With DFT (PBEsol), we obtain for ZrO₂ (space group No. 12) a conduction-band effective mass of 2.29 mₑ.
Calculations on Cu₆Cs₄Te₅ (space group No. 157) (+0.8% biaxial strain in the (11-20) plane) with DFT (PBE) yield a conduction-band effective mass of 0.51 mₑ.
Calculations on a sheet of Zr₂Se₃S (+3% biaxial strain in its plane) with DFT (PBEsol) yield a conduction-band effective mass of 0.45 mₑ.
Calculations on B1 AgBr with r2SCAN meta-GGA yield a conduction-band effective mass of 0.22 mₑ. Measurements on it find an electron mass of 0.289 m_e (polaron mass, cyclotron resonance).
Calculations on KScSn2O6 (space group Pmm2) with DFT (PBEsol) yield a conduction-band effective mass of 0.29 mₑ.
Calculations on SnPBr (space group P3m1) with TPSS yield a conduction-band effective mass of 0.42 mₑ.
With DFT (PBEsol), we obtain for SnZn₂GeO₆ (space group No. 146) (+1.6% biaxial strain in the (10-10) plane, other dimensions held) a conduction-band effective mass of 0.18 mₑ.
Calculations on GaBP₂ (space group No. 160) with DFT (PBEsol) yield a conduction-band effective mass of 0.31 mₑ.
With DFT (PBEsol), we obtain for In3GaAl2As6 (space group P3m1) (on the lattice of In3GaAl2P6) a conduction-band effective mass of 0.08 mₑ.
Calculations on Sr2ZrSnO6 (space group Amm2) with DFT-LDA yield a conduction-band effective mass of 0.32 mₑ.
With rSCAN, we obtain for Al₃ScO₆ (space group No. 6) (on the lattice of GaAl3O6) a conduction-band effective mass of 0.50 mₑ.
With DFT (PBEsol), we obtain for LaSc5GaN7 (space group Cm) a conduction-band effective mass of 0.30 mₑ.
Calculations on CsAg3O2 (space group P-3m1) with revPBE yield a conduction-band effective mass of 1.16 mₑ.
With MS2, we obtain for Al4PAs3 (space group Amm2) a conduction-band effective mass of 0.31 mₑ.
Calculations on BeMg3Hg3S7 (space group R3m) (+0.5% biaxial strain in the (0001) plane) with DFT-LDA yield a conduction-band effective mass of 0.12 mₑ.
Calculations on W2Mo2S3Se5 (space group Pm) (-2.4% biaxial strain in the (001) plane) with PBE+D3(BJ) (remark: doubtful) yield a conduction-band effective mass of 0.58 mₑ.
With DFT (PBEsol), we obtain for CdZnS2 (space group P3m1) a conduction-band effective mass of 0.14 mₑ.
With DFT (PBE), we obtain for Al₂InScN₄ (space group No. 156) a conduction-band effective mass of 0.28 mₑ.
Calculations on HfGeSi4N8 (space group I-4) (+0.5% uniaxial strain along [001]) with DFT (PBE) yield a conduction-band effective mass of 0.55 mₑ.
With DFT (PBEsol), we obtain for FeBi₂ScO₆ (space group No. 146) (+2.4% uniaxial strain along [0001]) (remark: doubtful) a conduction-band effective mass of 3.46 mₑ.
Calculations on Ga3Al3PAs5 (space group P3m1) (on the lattice of In3Al3PAs5) with PBE+D3 yield a conduction-band effective mass of 0.04 mₑ.
Calculations on AlInSc₂N₄ (space group No. 10) (+0.75% uniaxial strain along [001]) with DFT (PBE) yield a conduction-band effective mass of 0.53 mₑ.
Calculations on 8H-SiC (-4.5% uniaxial strain along [0001], other dimensions held) with GFN1-xTB (tight binding) yield a conduction-band effective mass of 0.54 mₑ. Experiment gives unstrained SiC (α, P63mc) an electron mass of 0.6 m_e (averaged effective mass).
With r2SCAN+rVV10, we obtain for a sheet of Bi₅SbTe₉ (+0.5% biaxial strain in its plane) a conduction-band effective mass of 0.11 mₑ.
With DFT (PBE), we obtain for TaScO₄ (space group No. 13) (on the lattice of InTaO4) (remark: doubtful) a conduction-band effective mass of 2.03 mₑ.
With r2SCAN meta-GGA, we obtain for AlGaCu₂O₄ (space group No. 12) a conduction-band effective mass of 0.55 mₑ.
With DFT (PBE), we obtain for LaNbO4 (space group P-4m2) (on the lattice of LuNbO4) a conduction-band effective mass of 0.80 mₑ.
Calculations on GaInCu₂O₄ (space group No. 187) with DFT (PBE) yield a conduction-band effective mass of 0.47 mₑ.
With PBEsol+D3(BJ), we obtain for MgCdZn2O4 (space group Amm2) (+2.4% biaxial strain in the (001) plane) a conduction-band effective mass of 0.17 mₑ.
With DFT (PBEsol), we obtain for ZrSi₃C₄ (space group No. 156) a conduction-band effective mass of 0.65 mₑ.
With DFT (PBE), we obtain for GaCuAsCl (space group No. 24) (at 8 GPa) a conduction-band effective mass of 0.14 mₑ.
Calculations on GaIn₂ScN₄ (space group No. 8) (at 5 GPa) with DFT (PBEsol) yield a conduction-band effective mass of 0.15 mₑ.